Computed values

We ran r2SCAN+D4 on ordered GaTe0.25Se0.5S0.25 [P3m1] (remark: doubtful: it includes the strain energy of another functional's geometry) and found that its enthalpy of mixing ΔH_mix from the P3m1 end members Ga4TeSe3 and Ga4TeS3 is 4.849 meV/atom. We ran PBE+D3(BJ) on ordered GaTe0.25Se0.125S0.625 [P3m1] (remark: doubtful: the cell and its end members may not have kept one structure) and found that its enthalpy of mixing ΔH_mix from the P3m1 end members Ga4TeSe3 and Ga4TeS3 is 2.786 meV/atom.